First-principles data

With r2SCAN+rVV10, we obtain for a gain peak (mostly the C-H stretch of CH3 bonded to C; the higher in wavenumber of 2 such) in the infrared difference spectrum (after less before, reacting groups only, field normal to the surface, 20 cm-1 line width) of the step Cu(acac)2 → Cu(acac)* + acac* on adsorbate-free Ru(0001) (A$_{cell}$ = 1.0 nm²) (remark: not checked against measurements; the product may have lower forms) an increase in infrared intensity per cell (equivalent single line of the same height) of 7.9 km/mol.